{"compound": "P–S bond scission on electron attachment to gas-phase PS giving P⁻ and neutral S", "method": "B2GP-PLYP-D3(BJ)//ωB97X-D3(BJ)", "remark": "not checked against measurements", "thermochemical threshold energy at 0 K [eV]": 3.72}
{"compound": "appearance of O⁺ from gaseous Si(O)HBr under electron impact (co-products: SiHBr + 2 e⁻)", "method": "B2GP-PLYP-D3(BJ)//ωB97X-D3(BJ)", "remark": "not checked against measurements", "thermochemical threshold energy at 0 K [eV]": 19.67}
{"compound": "gas-phase dissociative electron attachment e⁻ + VMe4 → VMe3 + CH3⁻", "method": "PBE0-D3(BJ)//ωB97X-D3(BJ)", "remark": "not checked against measurements", "thermochemical threshold energy at 0 K [eV]": 2.25}
{"compound": "InI⁺ + H + 2e⁻ channel in electron ionization of gaseous InHI", "method": "B2GP-PLYP-D3(BJ)//ωB97X-D3(BJ)", "remark": "not checked against measurements", "thermochemical threshold energy at 0 K [eV]": 9.46}